DFT results

According to TASK, an As dangling bond (backed by two Ga and one In) with added H near the interface of Al2O3 on In0.5Ga0.5As(110) (0.6 Å into the In0.5Ga0.5As from interface 1, the upper (110) face of In0.5Ga0.5As against Al2O3) (remark: one site in one model; one charge is only metastable; a lower structure may be missing; the carrier is trapped on other atoms nearby; the same calculation in HSE06 missed its lab check) has an E(+1/0) − E$_V$, with E$_V$ of In$_{0.5}$Ga$_{0.5}$As of -0.22 eV.
According to HSE06 on r²SCAN+rVV10 geometries, HfS2 (P-3m1) with N on 2.08% of the S sites (6.2×10²⁰ cm⁻³) (bulk layered crystal, periodic array of neutral dopants, at the undoped r2SCAN+rVV10 lattice, no spin-orbit coupling) (remark: not checked against measurements) has a depth of E$_F$ below the valence-band edge for rigid undoped-host bands with the same hole count of 0.135 eV and a D(E$_F$) for rigid bands of the pure host at matched hole density of 4.8e+21 per eV per cm³.
At the r²SCAN-D4/SMD//B3LYP-D4 level, the aqueous cleavage of the Si-O bond of Si(OSiH3)2(NH2)-OSiH3 (a cluster model of silicon oxynitride) by OH⁻ (3 further explicit waters, etchant at 1 mol/L, associative path) (remark: this method missed its lab check; probably overstates the barrier, as another protonated group would leave first) shows a Gibbs free energy barrier at 25 °C (largest rise from the reactants or any preceding minimum, including off-path minima) of 43.8 kJ mol⁻¹.
According to r²SCAN+rVV10, the reaction Si-O + HBr → Si-Br + H-O of one molecule with one Si-O bond in amorphous organosilicate dielectric (SiCOH) averaging 0.33 methyl groups per silicon atom (simulated as Si$_{30}$C$_{10}$O$_{55}$H$_{30}$) (single 1.62 Å bond picked for low TS energy, attacked Si 4-fold coordinated by O, leaving O 2-fold coordinated by Si, bond angle at that O 122°) (remark: the glass is a bond-switching model) has a zero-point energy correction to the pre-reaction complex energy (relative to the free gas and the empty glass) of 0.04 eV.
At the RPBE on r²SCAN geometries level, Bi on W's site in amorphous W39Si23N38 (mean over sites) (remark: not checked against measurements; a learned potential made the glass; some hops end in hardly any well; sites were chosen for an easy hop of the host's atom) shows a migration energy for exchange with a neighbouring W vacancy of 1.31 eV.
According to HSE06, Zn on the Ga site next to Zn on the Ga site in α-gallium(III) nitride (charge -1, spin 1/2, about Cs symmetry, nucleus: Ga with 4 N at 1.93 to 1.96 Å, 4.91 Å from the atom with the most spin, mean of 2 alike) (remark: the isotropic part lacks core polarization) has an isotropic hyperfine parameter a(⁶⁹Ga) of -11.9 MHz and a b(⁶⁹Ga) (axial hf term, A∥ = a + 2b) of 2.77 MHz.
At the harmonic transition-state theory on RPBE//rev-vdW-DF2 level, the reaction Ir(C2H4)(acac)* → Ir(acac)* + C2H4* on Ir(100) (acac: acetylacetonate) shows a log10 of the rate constant of the forward reaction in s⁻¹ at 200 °C of -2.1, a log10 of the rate constant of the forward reaction in s⁻¹ at 300 °C of 0.5, a log10 of the rate constant of the forward reaction in s⁻¹ at 400 °C of 2.4 and a log₁₀(k_−1/s⁻¹), reverse step, per site with θ = 1 for each reacting adsorbate, T = 300 °C of 2.2.
According to rev-vdW-DF2, the band of the antisymmetric C-H stretch of CH3 bonded to two Al (the higher in wavenumber of 2 such; one mode per cell) at the reacting site after the step O-SiMe3* + Al2Me6 → O-Al2Me5* + SiMe4 (earlier: SiMe3(NMe2) binds at O-H and loses NMe2 as HNMe2) on alpha-cristobalite SiO$_2$ (101) surface carrying 4.9 × 10¹⁴ single silanols/cm² (1.6 nm² supercell) (remark: not checked against measurements; the product may have lower forms) has an integrated IR absorption intensity per cell, polarised along the surface normal of 0.0 km/mol.
According to ωB97M-V//r²SCAN+rVV10, the etch step *TiCl + HF(g) → *TiCl-F + H (on 1 O) (HF splitting its H-F bond) on chlorinated (110) face of rutile-phase TiO$_2$ carrying 2.6 terminally bound and 2.6 bridge-bonded chlorine atoms per nm² (surface unit cell of 1.15 nm²) (remark: not checked against measurements; includes the strain of a crowded layer; other bonds change too; sensitive to the slab's thickness; the product isn't quite the equation's) has a reaction energy from the separated reactants to the product of -1.23 eV.
At the PBEsol on HSE06 geometries level, W on the Hf site next to Ba on the Hf site in monoclinic hafnia in P2$_1$/c (charge -1, spin 1/2, about C1 symmetry, nucleus: Hf with 7 O at 2.06 to 2.23 Å, 3.85 Å from the atom with the most spin) shows a local spin population from Voronoi analysis of 0.012 electrons.
According to HSE06 on r²SCAN+rVV10 geometries, HfO$_2$ (polar orthorhombic Pca2₁) doped with Gd on 6.25% of the cation sublattice and charge-balanced by vacancies on 1.56% of O sites ((111) film, equibiaxial strain -2%, one SQS realization (Hf$_{30}$Gd$_2$O$_{63}$), lowest unconstrained path found for polarization switching in 32 f.u.) (remark: 4f levels left out) has a calculated band-gap energy (at the transition state) of 4.85 eV.
According to r²SCAN, an Sb atom occupying an Ru site in amorphous Ru$_{72}$B$_{28}$ (site-averaged) (remark: not checked against measurements; a learned potential made the glass; some hops differ from the host atom's; sites were chosen for an easy hop of the host's atom) has an E$_b$(solute–V_Ru), neighbouring pair, positive for attraction of 0.53 eV.
According to HSE06-D3(BJ)//r²SCAN+rVV10, the etch step SF4(g) → F (on 2 Zn) + SF3 (on 1 O) (SF4 breaking its S-F bond) on wurtzite-phase ZnO (10$\bar{1}$0) surface without adsorbates (1.34 nm² supercell) (remark: not checked against measurements; the adsorbed state is a chemically bound adduct; the path starts from an adduct) has an energy of adsorption before reaction (negative = favourable) of -1.27 eV.
According to r²SCAN+rVV10, the band of the rock of CH3 bonded to Al (mixed with the rock of CH3 bonded to Ga; the highest in wavenumber of 4 such; one mode per cell) at the reacting site before the step AlMe2* → AlMe* + Me* (earlier: AlMe3 monomer dissociates at its bond to Me) on clean amorphous InGaZnO$_4$ surface (1.2 nm² supercell) (remark: one small patch, and a learned potential made the glass) has a weight of the assigned motion in the band of 49 %.
At the ωB97M-V//ωB97X-D3(BJ) level, the reactant complex of the gas-phase abstraction Ni(tmeda)Cl2 + OH → Ni(CH3N(CH2)CH2CH2N(CH3)CH3)Cl2 + H2O (doublet; tmeda: tetramethylethylenediamine) (remark: not checked against measurements; spin-contaminated) shows a H$_{rel}$ (298 K, separated reactants as zero) of -94.2 kJ mol⁻¹.
At the ωB97M-V/SMD//B3LYP-D4 level, the aqueous cleavage of the Si-H bond of SiH(SiH3)(OH)-H (a cluster model of silicon) by water (3 further explicit waters, in pure water, associative path) (remark: this method missed its lab check; in ωB97M-V/SMD it lies below a neighboring minimum, so is no barrier from that side) shows a ΔG(separated reactants → TS1) for Si-O formation with 2 H transfers at 25 °C of 91.3 kJ mol⁻¹.
According to HISS, a Si vacancy near the interface of SiO2 on Si0.75Ge0.25(001) strained to Si (3.5 Å into the Si0.75Ge0.25 from interface 1, at a site bonded to 1 Ge + 3 Si) (remark: one site in one model; one charge is only metastable; the defect moves or rebonds away from this site; a nearby site is lower; a lower state of another sort isn't counted; includes a wider rearrangement of the stack; the same calculation in HSE06 missed its lab check) has an E(+2/0) − E$_V$, with E$_V$ of Si$_{0.75}$Ge$_{0.25}$ of -0.07 eV.
According to r²SCAN with semicore states, a Zn atom (bonded to 4 O at 1.91 to 2.12 Å) in non-crystalline In–Ga–Zn oxide with [In]:[Ga]:[Zn] = 5:1:6 (quenched sample no. 7, free of defects) (remark: such values missed their lab check; a learned potential made the glass) has a C_Q (e²qQ/h) of ⁶⁷Zn of 44.6 MHz.
According to HSE06, Ta on the Zr site next to Al on the Zr site in m-zirconium dioxide (charge -1, spin 1/2, about C1 symmetry, nucleus: Zr with 7 O at 2.04 to 2.28 Å, 3.4 Å from the atom with the most spin) (remark: hardly checked against measurements for such a metal; the isotropic part lacks core polarization) has a ⁹¹Zr dipolar hyperfine term T (A∥ = a$_{iso}$ + 2T) of 0.60 MHz.
According to DD-PBE0 on HSE06 geometries, vanadium on the Si site next to Sc on the Si site in 4H-silicon carbide (4H polytype, charge -1, spin 1/2, on the quasi-cubic site of Si and the quasi-cubic site of Si, about C1 symmetry, nucleus: Si with 4 C at 1.82 to 1.89 Å, 3.14 Å from the atom with the most spin) has a local spin population from Voronoi analysis of 0.010 electrons.
At the r²SCAN+rVV10 level, the etch step (*Ge)(*Si)(*SiF)GeF + HF(g) → (*Ge)(*Si)GeF2 + *SiHF (HF breaking the Ge-Si dimer bond) on Si$_{0.5}$Ge$_{0.5}$(100)-2×1 with one F saturating the dangling bond of each dimer atom (bond cleavage at the Ge initially bound to F (1.75 Å), Si (2.40 Å), Si (2.47 Å) and Ge (2.44 Å), the broken bond being 2.47 Å long, 1.22 nm² cell) (remark: its k-points omit Γ, so the gap may be too wide; one random arrangement of the alloy) shows an E$_{HOMO}$ − E$_{vac}$ of the slab before reaction of -7.05 eV and a slab LUMO energy vs. vacuum before the reaction step of -5.64 eV.
According to LAK on r²SCAN geometries, an O atom (bonded to 2 Ga and 1 Zn; 2.06 Å from the defect) at interstitial H (charge +1; as a hydroxyl; nearest metals Ga at 2.4 Å, Zn at 2.5 Å, Ga at 3.0 Å, Ga at 3.1 Å and Ga at 3.2 Å) in amorphous Ga-Zn oxide (Ga:Zn = 5:1) (remark: such values missed their lab check; a learned potential made the glass) has an electric quadrupole coupling constant C_Q of the O-17 nucleus of 3.30 MHz.
At the PBEsol ΔSCF on HSE06+D3(BJ) geometries level, a Mo atom (bonded to 5 S at 2.36 to 2.40 Å and 1 Cl at 2.81 Å; bonded to the added Cl; 3.0 Å into the monolayer MoS2 from the other interface) at Cl on S's site with added H (charge 0; spin moment 2 μB; 0.5 Å into the monolayer MoS2 from the interface) in a stack of amorphous HfO2 on monolayer MoS2 (remark: atoms' shifts narrowly missed their lab check; one small model of the interface; the mean of any spin-split line) shows a Mo 3d core-level binding energy shift, referenced to the mean line inside monolayer MoS$_2$ without the defect of -0.71 eV.
According to rev-vdW-DF2, cyclo[C(CH$_2$O)CHCHCHCH]* → cyclo[C(CH$_2$)CHCHCHCH]* + O* on Rh(100) has an O-C bond length in the transition state (breaking bond) of 2.22 Å, an abs(ν$_{imag}$) at the TS, rigid slab of 218 cm^-1, a Bader charge on the adsorbate in the transition state (net) of -0.77 e and a ΔZPE‡ (forward) of -0.08 eV.